Computed values

* bare Ru(0001) vs. a-HfO₂ (6.7 OH/nm²), initial uptake of HfCl4 after the inhibitor C6H6 (100 Pa; a layer with a one-molecule gap in each cell wherever it stays), precursor supplied at 10 Pa: transition-state theory on optB88-vdW//r²SCAN+rVV10 (no better than guessing on published processes) (remark: r2SCAN+rVV10 missed its lab check on sticking probabilities; first steps on ideal surfaces, not a film's selectivity; one patch of a glass that a learned potential made; this approach missed its lab check on selectivity; uptake on HfO2 may be too high; uptake on Ru(0001) may be too high) log10 of the uptake rate ratio of Ru(0001) to HfO₂ at 150 °C 0.0